Calculated properties

## amorphous SiO2 with 4.1 OH per nm², band of the twist of CH2 bonded to C and N (mixed with the wag of CH2 bonded to C and N; the higher in wavenumber of 2 such; one mode per cell) at the reacting site before the step (O)2Hf(NEtMe)2* + H2O → (O)2Hf(NEtMe)(OH)* + HNEtMe (earlier: Hf(NEtMe)4 binds at O-H and loses NEtMe as HNEtMe, then the grafted group loses NEtMe as HNEtMe to another O-H), 1.5 nm² cell
PBEsol results
remark: not checked against measurements; one small patch, and a learned potential made the glass; rough, from few k-points
infrared intensity (per cell, summed over both in-plane directions): 6.0 km/mol